DFT results

crystal, space group, theory, remark, E_f [eV per atom], expt.
BaCaMg₄P₄, "Cmme, orthorhombic", r²SCAN, -, -0.99, -
CaPd₄In₂Sn, "R3̄m, rhombohedral", r²SCAN, -, -0.61, -
W₂CrS₄Se₂, "P3m1, trigonal", r²SCAN, doubtful: it includes the strain energy of another functional's geometry, -0.73, -
CuTlTe2, I-42d, SevenNet-0 (machine-learned potential), -, -0.15, "CuTlTe2 (phase not stated): formation enthalpy -72.6 kJ/mol (298 K, EMF)"
In₄GaAlSb₆, "Cm, monoclinic", PBEsol+D3, doubtful: it includes the strain energy of another functional's geometry, -0.08, -
Pt₄Cu₅Al₃, "P3m1, trigonal", r2SCAN+rVV10, doubtful: it includes the strain energy of another functional's geometry, -0.48, -
Mo2CuCo5, Amm2, MACE-MPA-0 (machine-learned potential), -, 0.03, -
AgCu₂TiSe₄, "I4̄2m, tetragonal", SevenNet-l3i5 (machine-learned potential), -, -0.45, -